First-principles data

Crystal; Space group; Case; Functional; Remark; Result
Gd,Ti-codoped polar orthorhombic (Pca2_1) Hf0.5Zr0.5O2 with Gd on 6.25% and Ti on 3.12% of the cation sites and compensating vacancies on 1.56% of the O sites; -; unstressed, a single quasi-random Zr15Hf14Gd2TiO63 supercell, uniform P reversal in which polar and spacer layers trade places; PBEsol; not checked against measurements; "ΔE_sw (switching barrier) 30.7 meV per formula unit; relative energy of the reversed state (initial state = 0, dopants not redistributed) 8.7 meV per formula unit; P_s along c (ΔP/2) 48.3 μC/cm²"
Re; P63/mmc; slip by 1/3[-12-10] on (10-10); PBEsol on r2SCAN geometries; not checked against measurements; unstable stacking fault energy γ_usf with relaxation only normal to the slip plane 1020 mJ/m²
diamond cubic silicon; Fd-3m; S_Si–V_Si center, total magnetization (μB): 0 for q = 0, 1 for q = -1; HSE06; "the spin is unsure; such energies were too low in their lab check"; "vertical photoionization energy for electron emission from charge state -1 0.31 eV; vertical emission energy for radiative capture of a hole by the defect in charge state -1 0.83 eV"
amorphous Ga-Zn oxide (Ga:Zn = 1:1); -; "O atom (bonded to 1 Ga and 3 Zn; 3.93 Å from the defect) at interstitial H (charge -1; as a hydroxyl; nearest metals Ga at 2.4 Å, Ga at 2.5 Å, Zn at 2.5 Å, Ga at 2.7 Å and Ga at 2.9 Å)"; r2SCAN; "not checked against measurements; a learned potential made the glass; metals trap two of the electrons, and in HSE06 such forms are almost never as stable as charge +1; includes a lasting rearrangement of the glass; without the cell's charged background, about 0.2 eV higher per unit of positive charge; with the core hole its sign may differ"; "initial-state oxygen 1s core-electron binding energy minus its mean value in the film without defects -0.21 eV; initial-state O 1s core-level binding energy shift relative to the same atom in the defect-free structure 0.03 eV"
3C-SiC (space group F-43m) doped with 1.5×10²¹ cm⁻³ Te occupying 3.12% of the Si sites; -; neutral impurities periodically arranged on sites of -43m symmetry, undoped crystal's r2SCAN cell dimensions, no spin-orbit interaction; TASK on r2SCAN geometries; "not checked against measurements; another form is close in energy, and other methods may prefer it"; Fermi level relative to the conduction band minimum 0.974 eV
OH-terminated amorphous HfO2 (6.7 OH nm⁻²); -; "reaction [C4H10O3P]H* + Hf(OtBu)4 → [C4H10O3P]Hf(OtBu)3* + tBuOH (Hf(OtBu)4 = tetrakis(tert-butoxo)hafnium) at a full inhibitor layer of butylphosphonic acid (bound by BuPO3H2 + OH* → PC4H10O3* + H2O; 3.3 per nm²), in-plane cell area 1.19 nm²"; optB88-vdW//r2SCAN+rVV10; "not checked against measurements; crowded by its periodic images; one patch of a glass that a learned potential made"; activation energy from the adsorbed state 1.36 eV
am-InGaZnO4; -; "O atom (neighbours Ga at 1.91 Å (which has 5 O), Zn at 1.91 Å (4 O), Ga at 1.92 Å (4 O); 3.11 Å from the defect) at an O vacancy (charge +1; the missing O was bonded to 1 In, 1 Ga and 2 Zn; nearest metals Zn at 1.6 Å, Ga at 1.9 Å, Zn at 2.3 Å, In at 3.0 Å and Ga at 3.2 Å)"; r2SCAN; "a learned potential made the glass; the structure isn't a minimum in HSE06; this form is never the stable one in HSE06"; "s-channel spin population in the atom's projector augmented-wave sphere 0.007 electrons; atomic p spin population (PAW sphere) 0.090 electrons"
orthorhombic Pca2_1 HfO2:Si with Si on 6.25% of cation sites and the dopants put into adjacent cation planes in turn, the planes normal to the polar phase's c axis; -; 0 GPa, relaxed Hf30Si2O64 supercell, single domain, 1-axis on the long axis, 3-axis on the polarization vector as defined from cubic fluorite; PBEsol; not checked against measurements; "second-order elastic constant C11 318 GPa; second-order elastic constant C22 372 GPa; second-order elastic constant C33 382 GPa; second-order elastic constant C23 129 GPa; second-order elastic constant C13 103 GPa; second-order elastic constant C12 127 GPa"
gaseous AlH2(OMe)⁻; -; doublet, anion of: dihydrido(methoxo)aluminium; ωB97X-D3(BJ); -; "zero-point vibrational energy (ZPVE) 1.444 eV; lowest harmonic frequency 85 1/cm; highest normal-mode frequency (harmonic) 2990 1/cm"
amorphous indium gallium zinc oxide with an atomic ratio of In:Ga:Zn = 1:2:1; -; "O atom (of a hydroxyl; neighbours Ga at 1.92 Å (which has 4 O), Ga at 1.99 Å (5 O); H at 0.981 Å; 0.98 Å from the defect) at interstitial H (charge +1; as a hydroxyl; nearest metals Ga at 2.4 Å, Ga at 2.4 Å, Ga at 2.7 Å, Ga at 2.8 Å and Ga at 3.2 Å)"; r2SCAN; "such values missed their lab check; a learned potential made the glass; includes a lasting rearrangement of the glass; the sign means little, as η is near 1"; "¹⁷O QCC (C_Q) 6.10 MHz; EFG tensor asymmetry 0.90"
OH-terminated amorphous Ta2O5 (4.7 OH nm⁻²); -; inhibitor layer of butanethiol (bound by BuSH + OH* → C4H9S* + H2O), in-plane cell area 1.27 nm²; HSE06-D3(BJ)//r2SCAN+rVV10; "r2SCAN+rVV10 missed its lab check on layers' densities and losses; one patch of a glass that a learned potential made; the full layer is unfavourable at 200 °C and 100 Pa; the slab has a lower form"; θ_sat, until sites run out or further molecules gain over 0.6 eV less than the first 3.1 molecules per nm²
3C-silicon carbide; -; B_C–V_C center, most stable configuration of each charge state; HSE06; not checked against measurements; "lowest principal elastic dipole moment at charge 0 (positive sign: defect expands the lattice) -1.3 eV; intermediate principal elastic dipole component, charge 0 (sign convention: positive = expansive) 0.9 eV; maximum eigenvalue of the elastic dipole tensor P_ij for q = 0 (positive = expansive) 13.9 eV"